Crystal & Case & Theory & Remark & Activation free energy at 25 °C (largest rise from the reactants or any earlier minimum) [kJ mol⁻¹] & Decadic logarithm of the Eyring–Polanyi rate per bond in s⁻¹ at 25 °C in neat water \\
\hline
hydrolytic Si–O bond scission by water alone in aqueous Si(OH)$_3$-OSn(OH)$_3$ (a molecular model of tin silicate) & 3 additional explicit water molecules, pure water, associative mechanism & PBE0-D3(BJ)/SMD//B3LYP-D4 & this method missed its lab check; the metal has fewer neighbors than in many solids, so may react far more easily than its film; the metal may hold too few waters; forms with a further bridge, which can be much lower, were left out & 66.7 & 1.1 \\